First-principles data

compound & system & theory & remark & result \\
\hline
interfacial boron interstitial in coincidence-matched Al3Sc(111)/TiN(111) with the TiN slab terminated by N & most stable site, one solute atom per 0.87 nm², matched at 1:4 surface cells, rotated by 0°, TiN strained by -3.4% and -3.4% & DFT (r2SCAN) & an idealized interface, with no sites tried inside the TiN & shortest B–Al interatomic distance involving the solute 2.08 Å; shortest B–Sc interatomic distance involving the solute 2.19 Å; shortest B–N interatomic distance involving the solute 2.62 Å; B solute charge from Bader analysis -3.39 e; atomic volume of the B solute (Voronoi) 9.6 Å^3 \\
interstitial B at the (101)[010] symmetric tilt grain boundary in θ-CuAl2 & most stable site, one solute atom per 0.92 nm² & DFT (r2SCAN) & a lower structure of the clean boundary exists & shortest B–Al interatomic distance involving the solute 2.14 Å; shortest B–Cu interatomic distance involving the solute 2.22 Å; B solute charge from Bader analysis -2.59 e; atomic volume of the B solute (Voronoi) 10.6 Å^3 \\